DFT results

| Formula | Symmetry | Functional | Density [g/cm³] | Energy above competing phases [meV/atom] | Cohesive energy [eV/atom] | States at Fermi level [per eV per atom] |
|---|---|---|---|---|---|---|
| C$_{26}$Sc$_{6}$Ti$_{20}$W | #44 | DFT (r2SCAN) | 5.00 | 42 | 6.96 | 0.12 |